- Ru(0001) with 4.0 Cl/nm² on the terrace, etch step *RuO2 + *Cl → RuO2Cl(g) (the Ru is an adatom, and takes Cl from the terrace), 1.01 nm² cell: RPBE//r2SCAN+rVV10 (remark: not checked against measurements; the open-shell product is less sure) ΔE$_{rxn}$ including desorption of the products 3.04 eV, energy of the desorbed gaseous product relative to its adsorbed state 2.78 eV, desorption energy of the gas-phase product from its most stable adsorbed configuration found 2.85 eV
- surface reaction CCHCHCHCHCC(ads) + O(ads) → CCHCHCCHCC(ads) + OH(ads) on Mo(110): RPBE//rev-vdW-DF2 (remark: not checked against measurements) ΔE$_r$ (each adsorbed species calculated separately) 0.85 eV